With r2SCAN+SOC, we obtain for a Cd-for-Nb substitution (Cd_{Nb}) in α-NbPd₃ (1 in 9) a near-Fermi-level density of states (DOS, window half-width ≈ 0.4 eV) of 0.477 states/eV per atom. With GGA-PBEsol, we obtain for Nb₄Ni₃Pt in Fmm2, no. 42 a V/N of 14 Å^3/atom. With PBEsol+DMFT, we obtain for a W-for-Ca substitution (W_{Ca}) in CaCuO₂ in P4/mmm, no. 123 (12.5% W) a long-time d-shell moment in the paramagnet (maximum over sites) of 0.039 Bohr magnetons and a largest instantaneous d-shell moment m_inst of 0.513 Bohr magnetons. Calculations on the (010) surface of InAlN2 in Pna21 (6.6 Å film) with HSE yield an ionization potential (IP) of 6.2 eV. With MACE-MPA-0 (machine-learned potential), we obtain for Sc3S2 in R-3m a G_VRH of 49.54 GPa, a modulus of elasticity (Hill average) of 124.0 GPa, a stiffness matrix element C11 of 148.1 GPa, a stiffness matrix element C12 of 32.28 GPa, a stiffness matrix element C13 of 58.21 GPa and a stiffness matrix element C33 of 159.8 GPa. Calculations on a (010) thin film of Mg₂Zn₃Al₂ (about 10 Å thick (on the ordered crystal's own axes), with Cd for the outermost Mg) with HISS yield a near-Fermi-level density of states (DOS, window half-width ≈ 0.2 eV) of 0.374 states/eV per atom. Calculations on B substituting for C (9-fold site) in TiCrC in P-62m (1 in 9) with GGA-PBEsol (remark: doubtful: the average over energy may be far from the value at the Fermi level itself, and can even change the other way) yield a near-Fermi-level density of states (DOS, window half-width ≈ 0.4 eV) of 0.664 states/eV per atom. With LAK, we obtain for a neutral Ga-on-As antisite (Ga_{As}) (next to 3 Al and 1 Ga) in ordered Ga₀.₁₂₅Al₀.₈₇₅As₀.₅Sb₀.₅ in R3, no. 146 (32-atom cell, from the pure elements) (remark: doubtful: it includes the strain energy of another functional's geometry) a defect formation energy of 1.7 eV. With BLYP, we obtain for a neutral In vacancy defect (Vac_{In}) (next to 3 As and 1 Sb) in ordered In₀.₇₅Ga₀.₂₅As₀.₇₅Sb₀.₂₅ in Pmm2, no. 25 (32-atom cell) a calculated energy separation between the highest filled and lowest empty states of 0.000 eV. With optB88-vdW, we obtain for a (100) film of BaZnAl3 (about 13 Å thick, with Cd for the outermost Zn) a workfunction of 3.8 eV. With HSE, we obtain for the (110) Fe₃Co₂ surface in P4/mmm, no. 123 (5.9 Å film) (remark: doubtful: it includes the strain energy of another functional's geometry) an E_surf of 2.5 J/m2. Calculations on Ge₂BiSb₃Te₈ in Pm, no. 6 with HSE (remark: doubtful: it includes the strain energy of another functional's geometry) yield a GeBi₂Te₄–GeSb₂Te₄ mixing energy (R3̄m endmembers as reference) of 0.094 meV atom⁻¹.